{"compound": "Ru-Cu-Ag compound Ru4CuAg3", "space_group": "R-3m, #166", "method": "PET-OMAD-S (machine-learned potential)", "elastic Debye temperature [K]": 332.0}
{"compound": "ordered AlP0.8As0.2", "space_group": "Imm2, #44", "method": "PET-OMAD-S (machine-learned potential)", "elastic Debye temperature [K]": 473.7}
{"compound": "LaLu5Sc2O12 (lanthanum lutetium scandium oxide)", "space_group": "Cm, #8", "method": "MACE-MPA-0+D3(BJ) (machine-learned potential)", "elastic Debye temperature [K]": 377.3}
{"compound": "Li2ZrMoO6 (lithium zirconium molybdenum oxide)", "space_group": "R-3, #148", "method": "LDA", "elastic Debye temperature [K]": 630.5}
{"compound": "Pb8Se3STe4", "space_group": "I4/mmm", "method": "PET-MAD-S 1.6 (machine-learned potential)", "elastic Debye temperature [K]": 162.5}
{"compound": "Cu3Ni", "space_group": "Pm-3m", "method": "PET-OMat-S (machine-learned potential)", "elastic Debye temperature [K]": 377.6}
{"compound": "Ba6N2AsP", "space_group": "Fm-3m", "method": "PET-OMAD-S+D3(BJ) (machine-learned potential)", "elastic Debye temperature [K]": 261.5}
{"compound": "GaScGeSiO7", "space_group": "P1, #1", "method": "GGA-PBEsol", "elastic Debye temperature [K]": 561.4}
{"compound": "CsGaS2-mC16", "space_group": "C2/c", "method": "GGA-PBEsol", "elastic Debye temperature [K]": 156.4}
{"compound": "AlGaInAsSb2", "space_group": "C222, #21", "method": "MACE-MPA-0 (machine-learned potential)", "elastic Debye temperature [K]": 186.5}
{"compound": "ordered CdTe0.25S0.75", "space_group": "P-43m, #215", "method": "CHGNet 0.3.0+D3(BJ) (machine-learned potential)", "elastic Debye temperature [K]": 136.8}
{"compound": "CuAu-ordered In0.5Ga0.5Sb", "method": "PET-OMat-S (machine-learned potential)", "elastic Debye temperature [K]": 205.0}
{"compound": "AlGa3N3P", "space_group": "Cm, #8", "method": "PET-MAD-S 1.6 (machine-learned potential)", "elastic Debye temperature [K]": 582.1}
{"compound": "ordered PbSe0.5S0.5", "space_group": "P4/mmm, #123", "method": "GGA-PBE", "elastic Debye temperature [K]": 207.0}
{"compound": "Na3LiNb4O12 (sodium lithium niobium oxide)", "space_group": "C2, #5", "method": "MACE-MPA-0+D3(BJ) (machine-learned potential)", "elastic Debye temperature [K]": 350.0}
{"compound": "In2SbP", "space_group": "P-4m2", "method": "MACE-MPA-0+D3(BJ) (machine-learned potential)", "elastic Debye temperature [K]": 201.2}
{"compound": "Ru-Rh compound RuRh", "space_group": "P4/mmm, #123", "method": "r²SCAN", "elastic Debye temperature [K]": 547.2}
{"compound": "Na6CuAgO4", "space_group": "R-3", "method": "MACE-MPA-0 (machine-learned potential)", "elastic Debye temperature [K]": 247.1}
{"compound": "YScNb2O8 (yttrium scandium niobium oxide)", "space_group": "P2, #3", "method": "SevenNet-0+D3(BJ) (machine-learned potential)", "elastic Debye temperature [K]": 392.0}
{"compound": "AlGa2As2Sb", "space_group": "I-4m2, #119", "method": "GGA-PBE", "elastic Debye temperature [K]": 306.2}
{"compound": "In5GaAs6 (indium gallium arsenide)", "space_group": "Cm, #8", "method": "PET-OMat-S+D3(BJ) (machine-learned potential)", "elastic Debye temperature [K]": 240.6}
{"compound": "Rb2CdI3Cl", "space_group": "Immm", "method": "PET-MAD-S 1.6 (machine-learned potential)", "elastic Debye temperature [K]": 121.5}
{"compound": "Ga2In3P4As", "space_group": "Imm2, #44", "method": "PET-OMAD-S+D3(BJ) (machine-learned potential)", "elastic Debye temperature [K]": 301.6}